Computed values

chlorinated m-HfO2(-111) (2.3 terminal Cl/nm², 6.9 bridging Cl/nm²), reaction Cl* + Hf(MeCp)2Me(OMe) → Me* + Hf(MeCp)2Cl(OMe) (Hf(MeCp)2Me(OMe) = methoxo(methyl)bis(methylcyclopentadienyl)hafnium), 1.31 nm² slab cell, gas phase at 10 Pa | transition-state theory on ωB97M-V//r2SCAN+rVV10 (remark: not checked against measurements; includes the strain of a crowded layer) | Arrhenius-form activation energy for release of the gaseous product from the surface at 250 °C 0.69 eV | log10[k_des(product) (s⁻¹)] at 250 °C 11.3
clean (100) surface of TiN, reaction MoO2(acac)2 → C10H13MoO6* + H* (by C-H scission, on the surface's metal atoms; MoO2(acac)2 = bis(acetylacetonato)dioxomolybdenum), 1.78 nm² slab cell, gas phase at 10 Pa | transition-state theory on optB88-vdW//r2SCAN+rVV10 (remark: r2SCAN+rVV10 missed its lab check on sticking probabilities; crowded by its periodic images; with estimated vibrations) | common logarithm of the rate coefficient for the reverse process (per second) at 250 °C 4.5 | log10 of the reactive sticking probability at 250 °C 0.0